DFT results

AgAlSiTe₃Se in P1 by r2SCAN (remark: doubtful) -> hole conductivity effective mass (directional harmonic mean) 1.127 mₑ
Ca2CuZnO4 in P4/mmm by PBEsol+DMFT (remark: doubtful: the run may have ended in a false, metastable or unconverged electronic or spin state) -> calculated E_gap 0.00 eV
CuAl₃As₂Se₂ in P-4m2 by SevenNet-0 (machine-learned potential) -> wavenumber of the lowest-lying optical phonon at the Brillouin zone centre (negative if imaginary) 56.09 cm-1
KTlSeS in Ima2, +0.75% uniaxial strain along [010] by GLLB-SC -> calculated E_gap 2.47 eV
ScNi₄Cu in F-43m, at 2 GPa by PBEsol -> density of states within about 0.2 eV of the Fermi energy 1.026 states/eV per atom
ZnIn2Se4 in P-42m, -1% biaxial strain in the (001) plane by LDA -> wavenumber of the lowest-lying optical phonon at the Brillouin zone centre (negative if imaginary) 49.59 cm-1
Zn₃RhGa₂ in Immm by r2SCAN (remark: without LO-TO splitting) -> maximum zone-center phonon frequency (no LO-TO splitting) 293 cm-1
ZrClBr2 in Ama2 by rev-vdW-DF2 (remark: doubtful: it includes the strain energy of another functional's geometry) -> E_f -1.75 eV per atom